Calculated properties

r2SCAN+U gives Rb2KCrF6 in Fm-3m a K0 of 43 GPa.

DFT-r2SCAN gives V12IrGe3 in Pmmm a K0 of 211 GPa.

DFT-r2SCAN gives Sc₆CuIn₂ in P-62m a K0 of 71 GPa.

DFT-r2SCAN gives YPtGeSi in Cmcm a K0 of 123 GPa.